Calculated properties

The ligand transfer F* + BCl3 → Cl* + BFCl2, which hands Cl to a top Ga atom (originally bonded to 5 F; already with 1 Cl in place of as many F) on fivefold-coordinated site on GaF$_{3}$(01$\bar{1}$2) (2.01 nm² slab cell) was studied in r²SCAN+rVV10 (remark: this method missed its lab check on barriers; other bonds change too), where its activation barrier from an intermediate equals 0.32 eV, its energy of the TS referenced to the separated reactants equals -0.99 eV and its reverse activation barrier relative to an intermediate equals 0.26 eV.

the intermediate in the aqueous cleavage of the Ti-N bond of Ti(OH)3-NHTi(OH)3 (a cluster model of the oxidised surface of a nitride of Ti) by NH2OH (by its O) (3 further explicit waters, etchant at 1 mol/L, a path on which the metal first binds the new group; at this point: with the bond whole and a new group other than water on the metal) was studied in ωB97M-V/SMD//B3LYP-D4, where its Ti-N WBO (bond to leaving group) equals 0.53, its IAO partial charge of the central Ti equals 1.39 e and its net atomic charge of the leaving N from IAO population analysis equals -0.97 e.

Within optB88-vdW//rev-vdW-DF2, H$_{2}$O on F-precovered Ir(211) (12.8 F/nm²) (slab cell with a surface area of 1.09 nm²) (remark: the same calculation in rev-vdW-DF2 missed its lab check on clean surfaces; the layer rearranges into a higher form than its reference, and a lower one may exist) is found to have an adsorbate binding energy (negative = attractive) of -1.40 eV and an adsorption energy difference from the bare surface (positive if weaker) of -0.69 eV.

a periodic (110) heterostructure of alternating SrTiO$_{3}$ and SrHfO$_{3}$ perovskite layers (3:1 cation layers per repeat, no external stress) was studied in DFT (PBEsol) (remark: not checked against measurements), where its excess energy over a mechanical mixture of 0.75 perovskite SrTiO$_{3}$ and 0.25 perovskite SrHfO$_{3}$ equals 64.5 meV per formula unit.

The reaction Zn-O + H2 → Zn-H + H-O of one molecule with one Zn-O bond in non-crystalline ZnSnO$_{3}$ (one reaction site chosen for a low transition state: 2 Å bond, attacked Zn 4-fold coordinated by O, leaving O linked to 1 Zn and 2 Sn, making angles of 102° and 117° with the bond) was studied in PBE0-D3(BJ) on r²SCAN+rVV10 geometries (remark: a learned potential made the glass; reducing the cations instead may be far more favourable), where its computed E$_{g}$ (Γ point, TS) equals 2.93 eV and its computed band gap E$_{g}$ of the simulation cell (Γ point, product) equals 2.60 eV.

Within r²SCAN on HSE06 geometries, Ga-site Ta (Ta$_{Ga}$) in gallium nitride (GaN) (charge +1, spin 1/2, about Cs symmetry, nucleus: Ta with 4 N at 1.98 to 2.05 Å, part of the defect and with the most spin) is found to have a Voronoi spin population of the atom of 0.657 electrons.

Within HSE06 hybrid DFT, a vacancy of Si next to interstitial H in β-Si3N4 [P63/m] (net spin 0 μB at charge +1 and 1 μB at charge 0, in a metastable form at charge 0) (remark: the same atoms are lower as another defect) is found to have an E(1+/0) - E$_{VBM}$ of 1.66 eV and an E$_{CBM}$ - E(1+/0) of 4.10 eV.

Within harmonic transition-state theory on rev-vdW-DF2, dissociation of adsorbed Si$_{2}$H$_{6}$ into SiH$_{3}$SiH$_{2}$* and H* on the Ru/Si-terminated (110) surface of CsCl-type RuSi at an extra Si precoverage of 14.4 nm⁻² (slab cell with a surface area of 0.97 nm²) (remark: this method missed its lab check on clean surfaces' barriers; the surface itself rearranges) is found to have a log10 of the reverse rate constant in s⁻¹ at 300 °C, per site at unit coverages of 3.3.